First-principles data

## low-density amorphous InGaZnO4 (5.24 g/cm³), Ga atom (bonded to 4 O at 1.77 to 1.93 Å), defect-free, melt-quenched sample 7
r²SCAN results
remark: such values missed their lab check; a learned potential made the glass
⁷¹Ga C_Q: 20.9 MHz
EFG tensor asymmetry: 0.75